When HfO2 [Pbca] is calculated with fully quasi-harmonic phonons in HSE06 (with r²SCAN's k-mesh correction), the HSE06 fully quasi-harmonic mean linear CTE at 300 K is 5.5 ×10⁻⁶ K⁻¹. As measured, HfO2 (monoclinic, P21/c) has a linear thermal expansion coefficient of 6.3 10⁻⁶/K (298 to 1773 K).
We ran fully quasi-harmonic phonons in HSE06 (with r²SCAN's k-mesh correction) on AlCoO3 [R3c] and found that its HSE06 fully quasi-harmonic mean linear CTE at 300 K is 4.9 ×10⁻⁶ K⁻¹.
When SnZnN2 [P-4m2] is calculated with fully quasi-harmonic phonons in HSE06 (with r²SCAN's k-mesh correction), the HSE06 fully quasi-harmonic mean linear CTE at 300 K is 4.5 ×10⁻⁶ K⁻¹.
When ZrSiO4 [I41/amd] is calculated with fully quasi-harmonic phonons in HSE06 (with r²SCAN's k-mesh correction), the HSE06 fully quasi-harmonic mean linear CTE at 300 K is 2.9 ×10⁻⁶ K⁻¹. As measured, it has a linear thermal expansion coefficient of 4.62 10⁻⁶/K (zircon, 298 to 1273 K).
We ran fully quasi-harmonic phonons in HSE06 (with r²SCAN's k-mesh correction) on Mg4B6O12Te [I-43m] and found that its HSE06 fully quasi-harmonic mean linear CTE at 300 K is 2.6 ×10⁻⁶ K⁻¹.
We ran fully quasi-harmonic phonons in HSE06 (with r²SCAN's k-mesh correction) on Cu and found that its HSE06 fully quasi-harmonic mean linear CTE at 300 K is 20.2 ×10⁻⁶ K⁻¹. In experiments on it, the linear thermal expansion coefficient is 16.6 10⁻⁶/K.